Mn2Ni9Ta in P4/mmm; DFT (r2SCAN); Mn–Ni nearest-neighbor distance 2.49 Å; d_NN(Ni–Ni) 2.51 Å; Ta–Ni nearest-neighbor distance 2.54 Å
Cu4MgZn8 in I4/mmm; DFT (r2SCAN); d_NN(Cu–Cu) 2.46 Å; Cu–Zn nearest-neighbor distance 2.48 Å; Mg–Zn nearest-neighbor distance 2.95 Å
ordered Hf0.75Ti0.25Rh in P4/mmm; DFT (r2SCAN); Ti–Rh nearest-neighbor distance 2.69 Å; Hf–Rh nearest-neighbor distance 2.79 Å
marcasite-type MnSb2 in Pnnm; DFT (r2SCAN); Mn–Sb nearest-neighbor distance 2.71 Å